We ran r2SCAN on rhombohedral PbCoF₈ (R3̄) and found that its average volume per atom is 11.7 Å³ per atom.